According to RPBE//rev-vdW-DF2, SiH₄/Mo(110) with 1.7 acac nm⁻² preadsorbed (1.75 nm² cell, acac: acetylacetonate) (remark: the same calculation in rev-vdW-DF2 missed its lab check on clean surfaces; the layer rearranges into a higher form than its reference, and a lower one may exist; an adsorbed state may be short-lived; it may split as it lands; the search may have missed a lower arrangement of the layer; the clean surface's cell may differ in width) has a coverage-induced change in adsorption energy from the clean surface (positive if weaker) of 0.32 eV.

At the HSE06-D3//r2SCAN+rVV10 level, Ta(NMe2)5 adsorbed on chlorinated monoclinic HfO2(-111), with 2.3 terminal Cl and 6.9 bridging Cl per nm² (0.76 intact molecules per nm²) (remark: not checked against measurements) shows an E_ad (negative values indicate attraction to the surface) of -0.92 eV.

At the r2SCAN + T-matrix and Boltzmann transport level, an Alᵢ center in diamond cubic Si (Fd3̄m) (charge state +2, 1 unpaired electron, free-carrier scattering neglected) (remark: this method missed its lab check on dopants that give free carriers; leaves out scattering by the defect's spin or reorientation) shows a κ_ph (T = 300 K, n_def = 1 × 10¹⁷ cm⁻³) of 165 W/mK, a lattice component of the thermal conductivity at 300 K with 1 × 10¹⁸ defects per cm³ of 163 W/mK, a lattice thermal conductivity (LTC) with 1 × 10^19 defects/cm^3 at T = 300 K of 153 W/mK, a κ_latt(300 K) at a defect concentration of 1×10²⁰ cm⁻³ of 109 W/mK and a phonon thermal conductivity at 300 K and a defect density of 1 × 10²¹ cm⁻³ of 54.6 W/mK.

According to LAK on r2SCAN geometries, a Ga atom (with a share of the trapped electrons; neighbours O at 1.87, 1.88 and 1.91 Å; nearest metal Ga at 2.50 Å; 1.5 Å from the defect) at an O vacancy (charge 0; the missing O was bonded to 3 Ga; nearest metals Ga at 1.5 Å, Ga at 1.6 Å, Ga at 2.1 Å, Ga at 3.2 Å and Ga at 3.4 Å) in amorphous Ga2O3 (remark: such values missed their lab check; a learned potential made the glass) has a ⁷¹Ga quadrupole coupling constant (C_Q) of -20.4 MHz and an EFG asymmetry parameter η of 0.51.

According to rev-vdW-DF2, the band of the bend of OH bonded to Si and Y (one mode per cell) at the reacting site after the step Y-O-H* + HfCl4 → Y-O-HfCl3* + HCl (earlier: YCp3 binds at O-H and loses Cp as CpH, then H2O replaces the grafted group's Cp with OH, releasing CpH (twice)) on SiO₂(101) (α-cristobalite, 4.9 single silanols/nm²) (supercell cross-section 1.6 nm²) (remark: such values missed their lab check in r2SCAN+rVV10; one OH had gained or lost an atom beforehand, which the equation doesn't show; the product may have lower forms) has a harmonic wavenumber of 965 cm-1.

At the RPBE//rev-vdW-DF2 level, the bond-breaking step CH₃CH₂OH* → CH₂CH₂OH* + hydrogen adatom on ruthenium (0001) with a preadsorbed PF₃ density of 2.9 nm⁻² (cell cross-section 1.02 nm^2) (remark: not checked against measurements) shows a reaction energy for separately adsorbed reactants and products of 0.28 eV.

At the r2SCAN+rVV10 level, a vacuum-separated ZrO₂ (001) slab containing 6 cation layers and constructed from the monoclinic structure (space group P21/c) (2×1 cell, bare, doped with 1 N for O and 1 F for O per 54 Å² cell, dopants in the middle layers) (remark: not checked against measurements) shows a mean cation coordination number of F of 3, an average F bond length of 2.240 Å, an avg. F partial charge (Bader) of -0.81 e, a mean cation coordination number of N of 4, an average N bond length of 2.170 Å and an avg. N partial charge (Bader) of -1.69 e.

According to LAK ΔSCF on r2SCAN geometries, an O atom (neighbours Zn at 2.00 Å (which has 4 O), Zn at 2.03 Å (5 O), In at 2.13 Å (5 O), In at 2.19 Å (5 O)) in amorphous indium-zinc oxide (1:2 In:Zn) (defect-free quenched configuration #3) (remark: not checked against measurements; a learned potential made the glass) has an O 1s binding energy relative to the average for oxygen in the defect-free film of 0.11 eV.

According to r2SCAN ΔSCF on r2SCAN+rVV10 geometries, a Si atom (bonded to 2 H and 2 N, and to O of the surface) of intact adsorbed SiH2(NHtBu)2 on amorphous InGaZnO₄ with 6.9 OH groups/nm² (θ = 0.43 nm⁻²) (remark: not checked against measurements; one small patch, and a learned potential made the glass; the surface is metastable, as it has a lower form; a bond of the surface opens) has a core-level Si 2p3/2 binding-energy shift (relative to Si bonded to 2 H and 2 N in gaseous SiH2(NHtBu)2) of -0.80 eV, an initial-state part of the Si 2p3/2 shift (relative to Si bonded to 2 H and 2 N in gaseous SiH2(NHtBu)2) of 0.45 eV and a final-state (screening) part of the Si 2p3/2 shift (relative to Si bonded to 2 H and 2 N in gaseous SiH2(NHtBu)2) of -1.25 eV.

At the HSE06 level, a Ptᵢ center in θ-Al₂O₃ (C2/m) (ground-state configuration along the migration path) (remark: a rival form or path lies close; not checked against measurements) shows a lowest principal elastic dipole moment at charge +2 and E_F = E_v (positive sign: defect expands the lattice) of 26.6 eV, a median eigenvalue of P_ij for q = +2 and E_F = E_v (positive = lattice expansion) of 32.4 eV and a most positive principal value of the elastic dipole tensor for charge state +2, Fermi level pinned at the VBM (positive for an expansive defect) of 35.1 eV.

At the r²SCAN level, Ga interstitial migration in CaF₂ (Fm3̄m) (path: the lowest for long-range travel, charge +3) (remark: depends on the cell's size; not checked against measurements) shows a migration energy of 1.79 eV, a pressure derivative of the migration barrier, dE_m/dP of 14.7 Å³, a biaxial strain sensitivity of the activation energy for migration, (001) plane, tension positive, signed minimum over orientations of -174 meV/%, a strain derivative of the migration barrier for biaxial strain in the (001) plane (tensile positive), maximum over orientations of -65 meV/%, a smallest signed change in migration barrier per unit tensile strain over all orientations, uniaxial stress along [110] of -180 meV/% and a highest change in migration barrier per unit tensile strain over all orientations, uniaxial stress along [110] of 88 meV/%.